Calculated properties

crystal	space group	theory	result
monoclinic Pt<sub>2</sub>Br<sub>5</sub>ClI<sub>2</sub>	Cm, No. 8	PET-OMAD-S+D3(BJ) (machine-learned potential)	Hill-averaged shear modulus G<sub>H</sub> 18.14 GPa; VRH Young's modulus 46.55 GPa; highest Gamma-point phonon wavenumber of the calculated cell 266.5 cm^-1; PtCl<sub>3</sub>I–PtBr<sub>3</sub>I mixing energy (C2/m endmembers as reference) 6.268 meV/atom; Hill-averaged Poisson ratio 0.283
tetragonal Ca-Au-Ga compound CaAuGa<sub>6</sub>	P4/mmm, No. 123	MACE-MPA-0 (machine-learned potential)	Hill-averaged shear modulus G<sub>H</sub> 18.33 GPa; VRH Young's modulus 49.38 GPa; single-crystal elastic constant C11 70.90 GPa; single-crystal elastic constant C12 36.19 GPa; single-crystal elastic constant C13 48.64 GPa; single-crystal elastic constant C33 81.53 GPa
triclinic Mg<sub>2</sub>Cd<sub>2</sub>Se<sub>3</sub>S	P1, No. 1	GGA-PBEsol	Hill-averaged shear modulus G<sub>H</sub> 14.95 GPa; VRH Young's modulus 40.66 GPa; highest Gamma-point phonon wavenumber of the calculated cell 340.3 cm^-1; MgCdS<sub>2</sub>–MgCdSe<sub>2</sub> mixing energy (P1 endmembers as reference) 2.710 meV/atom; Hill-averaged Poisson ratio 0.360; polycrystalline longitudinal elastic wave velocity v<sub>l</sub> 3.933 km s⁻¹
rhombohedral Ca₂CuB	#160	SevenNet-l3i5 (machine-learned potential)	Hill-averaged shear modulus G<sub>H</sub> 11.36 GPa; VRH Young's modulus 29.24 GPa; single-crystal elastic constant C11 61.61 GPa; single-crystal elastic constant C12 12.88 GPa; single-crystal elastic constant C13 9.88 GPa; single-crystal elastic constant C33 30.14 GPa
HgGeS	P3m1	optB86b-vdW	Hill-averaged shear modulus G<sub>H</sub> 6.37 GPa; VRH Young's modulus 17.47 GPa; single-crystal elastic constant C11 53.34 GPa; single-crystal elastic constant C12 15.25 GPa; single-crystal elastic constant C13 14.36 GPa
monoclinic BaSr<sub>3</sub>Li<sub>3</sub>AgAs<sub>4</sub>	Cm, No. 8	PET-MAD-S 1.6 (machine-learned potential)	Hill-averaged shear modulus G<sub>H</sub> 33.35 GPa; VRH Young's modulus 79.91 GPa; highest Gamma-point phonon wavenumber of the calculated cell 416.2 cm^-1; Ba<sub>4</sub>Li<sub>3</sub>AgAs<sub>4</sub>–Sr<sub>4</sub>Li<sub>3</sub>AgAs<sub>4</sub> mixing energy (Imm2 endmembers as reference) 3.953 meV/atom; Hill-averaged Poisson ratio 0.198; polycrystalline longitudinal elastic wave velocity v<sub>l</sub> 4.384 km s⁻¹
tetragonal Co-Pd-Pt compound Co<sub>4</sub>Pd<sub>3</sub>Pt	I4/mmm, No. 139	MACE-MPA-0 (machine-learned potential)	Hill-averaged shear modulus G<sub>H</sub> 93.55 GPa; VRH Young's modulus 241.4 GPa; highest Gamma-point phonon wavenumber of the calculated cell 228.7 cm^-1; Hill-averaged Poisson ratio 0.290; polycrystalline longitudinal elastic wave velocity v<sub>l</sub> 5.224 km s⁻¹; polycrystalline shear wave velocity 2.841 km s⁻¹
CsNaCdTe2	I-4m2	PET-OMat-S (machine-learned potential)	Hill-averaged shear modulus G<sub>H</sub> 7.93 GPa; VRH Young's modulus 20.24 GPa; single-crystal elastic constant C11 32.92 GPa; single-crystal elastic constant C12 8.15 GPa; single-crystal elastic constant C13 8.25 GPa; single-crystal elastic constant C33 22.46 GPa
trigonal lutetium hafnium niobium oxide (LuHfNbO<sub>6</sub>)	P-31c, No. 163	GGA-PBEsol	Hill-averaged shear modulus G<sub>H</sub> 81.15 GPa; VRH Young's modulus 209.1 GPa; single-crystal elastic constant C11 328.6 GPa; single-crystal elastic constant C12 153.5 GPa; single-crystal elastic constant C13 108.2 GPa
orthorhombic titanium vanadium carbide (TiV<sub>2</sub>C<sub>2</sub>)	Immm, No. 71	SevenNet-l3i5 (machine-learned potential)	Hill-averaged shear modulus G<sub>H</sub> 106.5 GPa; VRH Young's modulus 274.7 GPa; Hill-averaged Poisson ratio 0.290; polycrystalline longitudinal elastic wave velocity v<sub>l</sub> 8.308 km s⁻¹; polycrystalline shear wave velocity 4.517 km s⁻¹; Debye temperature from elastic constants 673.4 K
tetragonal Zr-Ta-Nb compound ZrTa<sub>3</sub>Nb<sub>4</sub>	P4/mmm, No. 123	PET-OMat-S (machine-learned potential)	Hill-averaged shear modulus G<sub>H</sub> 16.31 GPa; VRH Young's modulus 47.28 GPa; single-crystal elastic constant C11 179.2 GPa; single-crystal elastic constant C12 155.3 GPa; single-crystal elastic constant C13 136.6 GPa; single-crystal elastic constant C33 188.8 GPa
orthorhombic Ba-Mg-Cu-Ag compound Ba<sub>2</sub>Mg<sub>2</sub>CuAg	Imma, No. 74	PET-MAD-S 1.6 (machine-learned potential)	Hill-averaged shear modulus G<sub>H</sub> 9.38 GPa; VRH Young's modulus 24.67 GPa; highest Gamma-point phonon wavenumber of the calculated cell 224.6 cm^-1; Hill-averaged Poisson ratio 0.316; polycrystalline longitudinal elastic wave velocity v<sub>l</sub> 2.776 km s⁻¹; polycrystalline shear wave velocity 1.441 km s⁻¹
monoclinic Ba-Sr-Zn-In compound Ba<sub>3</sub>SrZn<sub>4</sub>In<sub>4</sub>	Pm, No. 6	PET-OMAD-S (machine-learned potential)	Hill-averaged shear modulus G<sub>H</sub> 17.95 GPa; VRH Young's modulus 45.58 GPa; highest Gamma-point phonon wavenumber of the calculated cell 141.6 cm^-1; BaZnIn–SrZnIn mixing energy (C2/m endmembers as reference) 5.570 meV/atom; Hill-averaged Poisson ratio 0.270; polycrystalline longitudinal elastic wave velocity v<sub>l</sub> 3.034 km s⁻¹
MgNi2Zn3	P6/mmm	PET-OMat-S (machine-learned potential)	Hill-averaged shear modulus G<sub>H</sub> 43.69 GPa; VRH Young's modulus 114.0 GPa; single-crystal elastic constant C11 138.8 GPa; single-crystal elastic constant C12 65.61 GPa; single-crystal elastic constant C13 70.03 GPa; single-crystal elastic constant C33 202.8 GPa
tetragonal indium aluminum arsenide (In<sub>5</sub>AlAs<sub>6</sub>)	P-4m2, No. 115	PET-OMat-S (machine-learned potential)	Hill-averaged shear modulus G<sub>H</sub> 27.41 GPa; VRH Young's modulus 69.67 GPa; single-crystal elastic constant C11 92.51 GPa; single-crystal elastic constant C12 20.63 GPa; single-crystal elastic constant C13 38.77 GPa; single-crystal elastic constant C33 74.94 GPa
rhombohedral Ba-Au-Cu compound Ba<sub>2</sub>AuCu<sub>2</sub>	R-3m, No. 166	PET-MAD-S 1.6 (machine-learned potential)	Hill-averaged shear modulus G<sub>H</sub> 6.95 GPa; VRH Young's modulus 18.84 GPa; single-crystal elastic constant C11 59.59 GPa; single-crystal elastic constant C12 44.28 GPa; single-crystal elastic constant C13 0.48 GPa; single-crystal elastic constant C33 25.49 GPa
cubic Li<sub>8</sub>Po<sub>3</sub>Te	Pm-3m, No. 221	PET-MAD-S 1.6 (machine-learned potential)	Hill-averaged shear modulus G<sub>H</sub> 16.64 GPa; VRH Young's modulus 40.94 GPa; highest Gamma-point phonon wavenumber of the calculated cell 378.3 cm^-1; Li<sub>2</sub>Po–Li<sub>2</sub>Te mixing energy (Fm-3m endmembers as reference) 1.397 meV/atom; Hill-averaged Poisson ratio 0.230; polycrystalline longitudinal elastic wave velocity v<sub>l</sub> 3.226 km s⁻¹
Zn2CdHg3O6	P1	GGA-PBEsol	Hill-averaged shear modulus G<sub>H</sub> 12.35 GPa; VRH Young's modulus 35.63 GPa; highest Gamma-point phonon wavenumber of the calculated cell 501.6 cm^-1; ZnCd<sub>2</sub>O<sub>3</sub>–ZnHg<sub>2</sub>O<sub>3</sub> mixing energy (Cc endmembers as reference) 3.131 meV/atom; Hill-averaged Poisson ratio 0.442; polycrystalline longitudinal elastic wave velocity v<sub>l</sub> 3.700 km s⁻¹
cubic Cu-Sn-Bi compound CuSnBi	F-43m, No. 216	GAM	Hill-averaged shear modulus G<sub>H</sub> 13.80 GPa; VRH Young's modulus 37.64 GPa; single-crystal elastic constant C11 78.09 GPa; single-crystal elastic constant C12 30.02 GPa; single-crystal elastic constant C44 9.35 GPa; Hill-averaged Poisson ratio 0.364
cubic Na<sub>3</sub>AsSe<sub>4</sub>	I-43m, No. 217	PET-OMAD-S+D3(BJ) (machine-learned potential)	Hill-averaged shear modulus G<sub>H</sub> 12.70 GPa; VRH Young's modulus 32.87 GPa; single-crystal elastic constant C11 50.12 GPa; single-crystal elastic constant C12 14.94 GPa; single-crystal elastic constant C44 10.18 GPa; Hill-averaged Poisson ratio 0.295
Sc2O2Se	P-3m1	PET-OMAD-S (machine-learned potential)	Hill-averaged shear modulus G<sub>H</sub> 72.03 GPa; VRH Young's modulus 183.2 GPa; single-crystal elastic constant C11 219.7 GPa; single-crystal elastic constant C12 93.96 GPa; single-crystal elastic constant C13 88.07 GPa; single-crystal elastic constant C33 224.0 GPa
ScInS2	R3m	PET-OMAD-S (machine-learned potential)	Hill-averaged shear modulus G<sub>H</sub> 27.43 GPa; VRH Young's modulus 69.66 GPa; single-crystal elastic constant C11 86.49 GPa; single-crystal elastic constant C12 27.58 GPa; single-crystal elastic constant C13 29.10 GPa; single-crystal elastic constant C33 112.9 GPa
monoclinic Na<sub>3</sub>GaP<sub>2</sub>O<sub>8</sub>	C2/m, No. 12	SevenNet-0+D3(BJ) (machine-learned potential)	Hill-averaged shear modulus G<sub>H</sub> 46.56 GPa; VRH Young's modulus 119.0 GPa; Hill-averaged Poisson ratio 0.278; polycrystalline longitudinal elastic wave velocity v<sub>l</sub> 6.573 km s⁻¹; polycrystalline shear wave velocity 3.647 km s⁻¹; Debye temperature from elastic constants 541.6 K
orthorhombic Hg<sub>2</sub>TiSe<sub>2</sub>S<sub>2</sub>	Fmm2, No. 42	GGA-PBEsol	Hill-averaged shear modulus G<sub>H</sub> 10.59 GPa; VRH Young's modulus 27.93 GPa; Hill-averaged Poisson ratio 0.318; polycrystalline longitudinal elastic wave velocity v<sub>l</sub> 2.558 km s⁻¹; polycrystalline shear wave velocity 1.321 km s⁻¹